Simulation summary

When Al$_3$As$_2$Sb [I$\bar{4}$m2, No. 119] is calculated with rSCAN (remark: doubtful: it includes the strain energy of another functional's geometry), the formation energy is -0.48 eV/atom.
When SrCa5SnGeO2 [Amm2] is calculated with PBEsol, the formation energy is -1.63 eV/atom.
When MoO3 [P4/nmm] is calculated with PBE, the formation energy is -1.93 eV/atom. In experiments on MoO3 (Pnma), the formation enthalpy is -174 kcal/mol (298 K).
We ran PBE+D3(BJ) on In3P2Sb [C2221] and found that its formation energy is -0.12 eV/atom.
We ran r2SCAN on Pt$_2$NiCd [C2/m, No. 12] (remark: doubtful: it includes the strain energy of another functional's geometry) and found that its formation energy is -0.11 eV/atom.
We ran optB86b-vdW on 3R-MoSSe [R3m, No. 160] (remark: doubtful: it includes the strain energy of another functional's geometry) and found that its formation energy is -0.86 eV/atom.
We ran PBE on MoCo2B4 [Immm] and found that its formation energy is -0.41 eV/atom.
We ran PBEsol on TiIrSi$_2$ [P2$_1$/m, No. 11] and found that its formation energy is -0.67 eV/atom.